Computed values

crystal  symmetry  system  functional  result
InAlAsSb  R3m  P substituting for As, 1 in 7  r2SCAN meta-GGA  density of electronic states g(E) within roughly 0.4 eV on either side of the Fermi level 0.035 states/eV per atom
Zr2CN  R-3m  neutral nitrogen vacancy (VN), calculated in a cell of 28 atoms  DFT (PBE)  density of electronic states g(E) within roughly 0.4 eV on either side of the Fermi level 0.238 states/eV per atom
Co6PdPtSi8  R3  -  DFT (PBEsol)  density of electronic states g(E) within roughly 0.4 eV on either side of the Fermi level 0.365 states/eV per atom
Nb2CAl  R-3m  -  r2SCAN meta-GGA  density of electronic states g(E) within roughly 0.4 eV on either side of the Fermi level 0.543 states/eV per atom
Sn2Si4C5Ge  Pm  -  r2SCAN meta-GGA  density of electronic states g(E) within roughly 0.4 eV on either side of the Fermi level 0.090 states/eV per atom
ordered Sn0.25Si1.25Ge0.5C  P3m1  neutral germanium vacancy (VGe) (3-fold site), calculated in a cell of 48 atoms  r2SCAN meta-GGA  density of electronic states g(E) within roughly 0.4 eV on either side of the Fermi level 0.115 states/eV per atom
MnP-type palladium monosilicide  -  neutral palladium vacancy (VPd), calculated in a cell of 32 atoms  DFT (PBEsol)  density of electronic states g(E) within roughly 0.4 eV on either side of the Fermi level 0.283 states/eV per atom
TiNbCN  P4/mmm  neutral Ti-on-Nb antisite, 32-atom cell  AM05  density of electronic states g(E) within roughly 0.4 eV on either side of the Fermi level 0.375 states/eV per atom
ordered Hf0.25Zr0.5Ti0.25N  P2/m  substitutional sulfur on the nitrogen site (SN) (next to 2 Hf, 1 Ti and 3 Zr), dopant: S, 25%  WC  density of electronic states g(E) within roughly 0.4 eV on either side of the Fermi level 0.356 states/eV per atom
rock-salt yttrium monoselenide  Fm-3m  neutral hydrogen interstitial defect (H_i), calculated in a cell of 32 atoms  DFT-LDA  density of electronic states g(E) within roughly 0.4 eV on either side of the Fermi level 0.504 states/eV per atom
W2MoReS8  Pmm2  -  r2SCAN meta-GGA  density of electronic states g(E) within roughly 0.4 eV on either side of the Fermi level 0.222 states/eV per atom
Si2GeC  P3m1  -  rSCAN  density of electronic states g(E) within roughly 0.4 eV on either side of the Fermi level 0.195 states/eV per atom
ordered Si0.5Ge0.25Sn0.25  R3m  substitutional carbon on the germanium site (CGe), substitution level 1/7  DFT (PBEsol)  density of electronic states g(E) within roughly 0.4 eV on either side of the Fermi level 0.070 states/eV per atom
ordered TiTa0.5Nb0.5C2  R3m  neutral tantalum-on-niobium antisite (TaNb), calculated in a cell of 32 atoms  DFT (PBEsol)  density of electronic states g(E) within roughly 0.4 eV on either side of the Fermi level 0.294 states/eV per atom
HfZr2TiNbN5  Imm2  -  r2SCAN meta-GGA  density of electronic states g(E) within roughly 0.4 eV on either side of the Fermi level 0.379 states/eV per atom; alloy formation enthalpy from the Imm2 parent compounds HfTi3NbN5 and HfZr3NbN5 15.64 meV atom⁻¹
InGaNAs  R3m  -  PBE+D3  density of electronic states g(E) within roughly 0.4 eV on either side of the Fermi level 0.309 states/eV per atom
Ti3MoSi3Ge  Pmm2  substitutional gallium on the silicon site (GaSi) (site 3 of 3), -2.4% biaxial strain in the (001) plane (indexed on the ordered cell), 16.7% Ga doping  DFT (PBE)  density of electronic states g(E) within roughly 0.4 eV on either side of the Fermi level 0.643 states/eV per atom
ordered Si2.5Ge0.5C2  Cm  neutral silicon vacancy (VSi) (next to 2 C), calculated in a cell of 30 atoms  PBE+D3(BJ)  density of electronic states g(E) within roughly 0.4 eV on either side of the Fermi level 0.137 states/eV per atom
Cu2TlTe2  I4/mmm  -  DFT (PBEsol)  density of electronic states g(E) within roughly 0.4 eV on either side of the Fermi level 0.344 states/eV per atom
CoPt2NiSi4  Pm  neutral cobalt-on-platinum antisite (CoPt) (next to 2 Co, 2 Pt and 6 Si), calculated in a cell of 32 atoms  LAK  density of electronic states g(E) within roughly 0.4 eV on either side of the Fermi level 0.254 states/eV per atom
HfZrC  Pmn21  Ti substituting for Hf, 1 in 8  r2SCAN meta-GGA  density of electronic states g(E) within roughly 0.4 eV on either side of the Fermi level 0.585 states/eV per atom
SrCa  P4/mmm  -  WC  density of electronic states g(E) within roughly 0.4 eV on either side of the Fermi level 1.258 states/eV per atom
Ni3Cd2Sn2  C2/m  -  DFT (PBE)  density of electronic states g(E) within roughly 0.4 eV on either side of the Fermi level 0.606 states/eV per atom
ordered PdGe0.5Si0.5  Pmn2_1  substitutional indium on the germanium site (InGe), dopant: In, 25%  DFT-LDA  density of electronic states g(E) within roughly 0.4 eV on either side of the Fermi level 0.270 states/eV per atom